Task: estimate the r²SCAN result for an O atom (bonded to 1 In, 1 Ga and 2 Zn; 3.28 Å from the defect) at interstitial H (charge +1; as a hydroxyl; nearest metals Zn at 2.5 Å, Ga at 2.5 Å, In at 2.6 Å, In at 3.4 Å and In at 3.4 Å) in amorphous-phase InGaZnO4 (remark: not checked against measurements; a learned potential made the glass; without the cell's charged background, about 0.2 eV higher per unit of positive charge; with the core hole its sign may differ).
Answer: initial-state O 1s binding-energy shift (relative to its element's mean in the defect-free film) 0.18 eV and initial-state O 1s binding-energy shift (relative to the same atom without the defect) 0.39 eV